First-principles data

LaScPd2Ge2 [P-3m1, #164] by r²SCAN → modulus of rigidity 51.7 GPa, tensile modulus 134 GPa, Poisson's ratio 0.29, mass density 7.52 g/cm³, hydrostatic bulk modulus 105 GPa, A_U 0.57
NiPtTaO6 [P4_2nm, #102] by HSE → computed band gap in one spin channel 2.95 eV
Au3InBi [P21/m] by r²SCAN → DOS at E_F with SOC 0.36 per eV per atom
MgSn4Te5 [R-3m, #166] by r2SCAN+rVV10 → distance between the nearest magnesium and tellurium atoms 3.02 Å, distance between the nearest tin and tellurium atoms 3.14 Å
ZrRh4Zn2Ga [P4/mmm, #123] by r²SCAN → ω_p 3.79 eV, r.m.s. Fermi speed 5.83 ×10⁵ m/s, ρλ 22.4 ×10⁻¹⁶ Ω m², plasma frequency along the direction where it is lowest 3.77 eV, Drude plasma energy (maximum over directions) 3.84 eV, figure of merit ρλ along the optimal transport axis 21.8 ×10⁻¹⁶ Ω m²
Pb5Bi17O23(PO4)5 [Cm, #8] by r²SCAN → valence-band separation E_v1 − E_v2 0.01 eV
LaCu2As2O4Te2 [C2/m, #12] by r²SCAN → electric field gradient V_zz at O 8.15 ×10²¹ V/m², η of the EFG at O 0.57, O quadrupolar coupling constant C_Q (absolute value) 5.04 MHz, highest zero-field quadrupole resonance frequency of the O nuclei 1.43 MHz, electric field gradient V_zz at Te -6.03 ×10²¹ V/m², η of the EFG at Te 0.89
FeCrV4O12 [C2, #5] by r2SCAN+U → CBM effective mass 3.70 m_e